DFT results

* α-cristobalite SiO2(101) surface with 4.9 single silanol groups/nm², reaction O-AlMe2* + Me2NNH2 → O-AlMe(NHNMe2)* + CH4 (co-reactant's ligand exchange; following O-H* + AlMe3 → O-AlMe2* + CH4; the grafted Al is bonded to one O and one OH of the surface), 1.63 nm² cell: HSE06-D3(BJ)//r2SCAN+rVV10 (remark: not checked against measurements; includes a rearrangement of the surface) adsorption energy before reaction (negative if bound) -1.21 eV